Computed values

When AlSbSiO$_6$ (space group #102) is calculated with r2SCAN, without spin-orbit coupling, over all directions, the CBM effective mass is 0.43 m₀.

We ran r²SCAN on MgBe$_7$Si$_8$N$_{16}$ (space group #1) and found that its CBM effective mass is 0.53 m₀.

When CaAl$_3$BO$_7$ (space group #5) is calculated with HSE06 with spin-orbit coupling where it matters, over all directions, the CBM effective mass is 0.47 m₀.

When MgBe$_3$Te$_4$ (space group #31) is calculated with r2SCAN+rVV10, without spin-orbit coupling, over all directions, the CBM effective mass is 0.41 m₀.

We ran r2SCAN+rVV10 on Li$_2$TeO$_4$ (lithium tellurate) (space group #91) and found that its CBM effective mass is 0.64 m₀.

When Mg3CdO4 (space group Cmmm) is calculated with HSE06 with spin-orbit coupling where it matters, over all directions, the CBM effective mass is 0.32 m₀.

We ran HSE06 with spin-orbit coupling where it matters, over all directions on BaMg$_3$Ga$_2$Ge$_2$O$_{10}$Cl$_2$ (space group #2) and found that its CBM effective mass is 0.38 m₀.

We ran r²SCAN on CaFe2O4-type BaLa$_2$O$_4$ and found that its CBM effective mass is 0.89 m₀.